Calculated properties

r²SCAN+SOC run on Cu2LaSiAs (I4mm) finished: theoretical band gap = 0.00 eV
vdW-DF3-opt1 run on AuAgTe2 (C2/m) finished: theoretical band gap = 0.00 eV
r²SCAN+D3(BJ) run on TiSnSSe3 (P3m1) finished: energy of formation = -0.89 eV/atom
PBEsol run on ScAgGaSn (Pmmm) finished: lowest optical phonon at the zone centre (negative if imaginary) = 69.13 cm⁻¹, electron-phonon coupling constant λ = 0.371, electrons' mean free path at 300 K = 9.935 nm